Calculated properties

Within DFT (PBEsol), NiAgAl2 (Fm-3m) is found to have a bulk resistivity at room temperature of 7 micro-ohm cm. Within r2SCAN meta-GGA, TiTaRe2 (Pmmm) is found to have a bulk resistivity at room temperature of 7 micro-ohm cm. Within r2SCAN meta-GGA, B2Hf2W (P4/mbm, No. 127) is found to have a bulk resistivity at room temperature of 14 micro-ohm cm. Within DFT (PBEsol), Zr5TiSi4 (P4/m) is found to have a bulk resistivity at room temperature of 38 micro-ohm cm.